[r²SCAN] Mo7O22Rb2 (P1): net magnetic moment = 0.00 μB/atom
[PBE] MgTiN2 (P2/c): density = 4.17 g/cm³, cohesive energy = 5.64 eV/atom
[r²SCAN] InTe (Fm-3m): net magnetic moment = 0.00 μB/atom
[r²SCAN] Au5Sr (P6/mmm): net magnetic moment = 0.00 μB/atom
[HSE06] CsSe3Ta (Cmc2_1): calculated band gap = 0.46 eV
[r²SCAN] In2O12Sc4Te (P1): formation energy = -2.78 eV/atom
[r²SCAN+rVV10] Cr3Si11O16Se9 (P-3m1): density = 3.47 g/cm³, energy above competing phases = 35 meV/atom, cohesive energy = 5.54 eV/atom
[r²SCAN+D4] GaN4SbZn2 (Pmn2_1): net magnetic moment = 0.00 μB/atom
[DD-RSH-CAM with spin-orbit coupling] CdGeLi2Se4 (I-42m): calculated excess of the least direct gap over the band gap by DD-RSH-CAM = 0.00 eV
[r²SCAN0] Cs2CaF4 (I4/mmm): volume = 21.2 Å³/atom
[r²SCAN] Mn3GaN (Pm-3m): bulk modulus = 106 GPa
[r²SCAN+rVV10] Br3CsV (P6_3/mmc): largest atomic moment = 2.49 μB, magnetisation = 0.00 T, lead of parallel spins over the best other order = -123 meV per magnetic atom; vs expt.: ordered moment = 1.87 μB (CsNiCl3 type, for V, neutron diffraction)
[r²SCAN+rVV10] Ni3O6U (R-3): calculated band gap = 1.30 eV
[r²SCAN] Sc2VGaC2 (P-6m2): density = 4.68 g/cm³, energy above competing phases = 116 meV/atom, cohesive energy = 5.70 eV/atom, states at Fermi level = 0.71 per eV per atom
[PBE] Ba4Bi2O (I4mm): calculated band gap = 0.62 eV
[r²SCANh] BaLa3NaO6 (R-3c): volume = 15.6 Å³/atom
[r²SCAN+U] CaO3Pt (R-3): density = 7.38 g/cm³, energy above competing phases = 76 meV/atom
[HSE06] lanthanum oxytelluride (I4/mmm): calculated band gap = 2.82 eV
[r²SCAN+U] FeMn3O4 (P222) (remark: the magnetic order is undecided): largest atomic moment = 4.00 μB, magnetisation = 0.11 T
[r²SCAN] Ir3LaOsY (R-3m): formation energy = -0.63 eV/atom
[r²SCAN+rVV10] CsRbNi2I6 (P63/mmc): formation energy = -0.86 eV/atom
[r²SCAN] CsF6NaTh (P-3): net magnetic moment = 0.00 μB/atom
[PBE] La5SbSe4 (I4/mmm): volume = 29.9 Å³/atom
[r²SCAN+rVV10] IF7 (Aea2): formation energy = -1.47 eV/atom
[r²SCAN] Fe2NaO4 (P2/m): formation energy = -1.60 eV/atom
[r²SCAN] K2Co3Se4 (Ibam): density = 4.31 g/cm³, cohesive energy = 3.61 eV/atom
[r²SCAN] Al2CdS3Se (Pc): net magnetic moment = 0.00 μB/atom
[r²SCAN+U] F6FeHe2Si (I4/mmm): formation energy = -2.46 eV/atom
[PBE] AuY (Cmcm): formation energy = -0.91 eV/atom
[r²SCAN] lithium tetracyanoborate (P-43m): density = 1.22 g/cm³, energy above competing phases = 442 meV/atom, cohesive energy = 5.77 eV/atom; vs expt.: density = 1.228 g/cm³ (cubic, calculated from X-ray cell)
[r²SCAN] LiP2RbS6 (C2): volume = 27.3 Å³/atom
[PBE+U] SrCaFe2O5 (C2): formation energy = -2.38 eV/atom